According to DFT-HSE06, the N-O pair (N_i–O_i) in 4H-SiC (space group P6_3mc, #186) (4H polytype, charge 0, spin 1/2, about Cs symmetry, nucleus: Si with 1 N at 1.72 Å and 3 C at 1.84 to 1.88 Å, 1.72 Å from the atom with the most spin) (remark: this charge is never the stable one; the isotropic part lacks core polarization) has a principal ²⁹Si hyperfine value (smallest in size) of 14.0 MHz, a principal ²⁹Si hyperfine value (middle in size) of 14.3 MHz and a principal ²⁹Si hyperfine value (largest in size) of 14.4 MHz. At the DFT-HSE06 level, the Sn–vacancy pair (Sn_Si–V_Si) in Si (charge -1, spin 1/2, about C2h symmetry, nucleus: Si with 4 Si at 2.36 to 2.39 Å, 3.93 Å from the atom with the most spin, mean of 4 alike) (remark: sensitive to the k-mesh; the isotropic part lacks core polarization) shows a principal ²⁹Si hyperfine value (smallest in size) of -6.86 MHz, a principal ²⁹Si hyperfine value (middle in size) of -7.06 MHz and a principal ²⁹Si hyperfine value (largest in size) of -12.0 MHz. At the DFT-HSE06 level, a vacancy of Si in zinc-blende SiGe (space group F-43m) (an ordered alloy, charge -2, spin 1, about C3v symmetry, nucleus: Si with 4 Ge at 2.40 to 2.44 Å, 4.45 Å from the atom with the most spin, mean of 3 alike) (remark: the ground state is unsure; rough, as it's sensitive to the k-mesh; the isotropic part lacks core polarization) shows a principal ²⁹Si hyperfine value (smallest in size) of -4.35 MHz, a principal ²⁹Si hyperfine value (middle in size) of -4.40 MHz and a principal ²⁹Si hyperfine value (largest in size) of -7.52 MHz. According to DFT-HSE06, substitutional Y on the Si site (Y_Si) in beta-Si3N4 (charge 0, spin 1/2, about Cs symmetry, nucleus: Si with 4 N at 1.65 to 1.78 Å, 3.72 Å from the atom with the most spin, mean of 2 alike) (remark: the isotropic part lacks core polarization) has a principal ²⁹Si hyperfine value (smallest in size) of 3.22 MHz, a principal ²⁹Si hyperfine value (middle in size) of 3.61 MHz and a principal ²⁹Si hyperfine value (largest in size) of 3.99 MHz. At the DFT-HSE06 level, the vacancy-H pair (V_N–H_i) in Si2N2O (space group Cmc2_1, #36) (charge -1, spin 1/2, about C1 symmetry, nucleus: Si with 1 O at 1.68 Å, 2 N at 1.78 to 1.80 Å and 1 Si at 2.52 Å, 2.69 Å from the atom with the most spin) (remark: this charge is never the stable one; the isotropic part lacks core polarization) shows a principal ²⁹Si hyperfine value (smallest in size) of -52.1 MHz, a principal ²⁹Si hyperfine value (middle in size) of -59.4 MHz and a principal ²⁹Si hyperfine value (largest in size) of -109 MHz. According to DFT-HSE06, the C-C pair (C_O–C_Si) in alpha-quartz SiO2 (charge +1, spin 1/2, about C1 symmetry, nucleus: Si with 3 O at 1.60 to 1.62 Å and 1 C at 1.93 Å, 1.93 Å from the atom with the most spin) (remark: the isotropic part lacks core polarization) has a principal ²⁹Si hyperfine value (smallest in size) of 40.1 MHz, a principal ²⁹Si hyperfine value (middle in size) of 42.6 MHz and a principal ²⁹Si hyperfine value (largest in size) of 46.5 MHz.